First-principles data

Ni₂Si (Pnma, orthorhombic), S interstitial defect (Sᵢ), alternative low site, S in a 4 Ni + 2 Si environment, host Si displaced, 1.04 Å from the nearest perfect-lattice Si site; r2SCAN meta-GGA; shortest S-Ni distance 2.03 Å; shortest S-Si distance 2.05 Å